Computed values

[EAM (force field)] Co2Cu2NiAg (Cm), (2,2) superlattice: compression modulus = 126 GPa